{"compound": "SrFeCoSi2", "space_group": "No. 22", "method": "PBEsol", "calculated band gap [eV]": 0.00}
{"compound": "MnFe2Al3", "space_group": "No. 123", "method": "PET-OMat-S (machine-learned potential)", "remark": "without LO-TO splitting", "highest zone-center phonon [cm⁻¹]": 342}
{"compound": "Fr5HBr4", "space_group": "I4/m", "method": "mBEEF", "remark": "doubtful", "hole mass (harmonic mean over directions) [m_e]": 3.402}
{"compound": "SrTaP2O8", "space_group": "C2/m", "system": "on the lattice of SrVP2O8", "method": "PBEsol", "lowest optical phonon at the zone centre (negative if imaginary) [cm⁻¹]": -48.37}
{"compound": "SrPd2Pt2Ag", "space_group": "Imm2", "method": "PBEsol", "bulk modulus [GPa]": 140}
{"compound": "AuCu2Zn", "space_group": "No. 119", "method": "PBEsol", "remark": "doubtful: differences from other cells or methods may come from unequal k-meshes, smearings or other settings; without LO-TO splitting", "highest zone-center phonon [cm⁻¹]": 205}
{"compound": "Ti2GaN", "space_group": "P63/mmc", "method": "SCAN+rVV10", "density of states within about 0.2 eV of the Fermi level [states/eV per atom]": 0.405}
{"compound": "CdTe", "space_group": "No. 160", "method": "r2SCAN", "lowest optical phonon at the zone centre (negative if imaginary) [cm⁻¹]": 21.12}
{"compound": "LiSrAs", "space_group": "P-6m2", "method": "PBEsol", "lowest optical phonon at the zone centre (negative if imaginary) [cm⁻¹]": 94.52}
{"compound": "AgPtCu", "space_group": "No. 129", "system": "same cell size and shape as CoPtCu", "method": "optB88-vdW", "calculated band gap [eV]": 0.00}
{"compound": "SrHfN2", "space_group": "No. 129", "method": "HSE06", "calculated smallest direct gap [eV]": 2.651}
{"compound": "EuFeGe3", "space_group": "No. 107", "method": "PBEsol", "lowest optical phonon at the zone centre (negative if imaginary) [cm⁻¹]": 94.59}
{"compound": "BaPbO3", "space_group": "I4/mcm", "system": "on the lattice of BaZrO3", "method": "HSE06", "mean distance to the nearest neighbour [Å]": 2.233, "mean distance from the Pb site to its 6 nearest neighbours [Å]": 2.118}
{"compound": "YRuSi", "space_group": "No. 129", "method": "OFR2", "density of states within about 0.2 eV of the Fermi level [states/eV per atom]": 0.633}
{"compound": "TiRuCu4", "space_group": "F-43m", "method": "LDA", "volume [Å³ per atom]": 12.0}
{"compound": "Ca2SnPb3Te6", "space_group": "No. 5", "method": "HSEsol", "calculated band gap [eV]": 1.31}